Crystal  Symmetry  Theory  Remark  Enthalpy of mixing ΔH_mix from the I4/mmm end members Au2Cu and Au2Mn [meV/atom]
Au8MnCu3  C2/m  DFT-HSE06  doubtful: the cell and its end members may not have kept one structure  10.98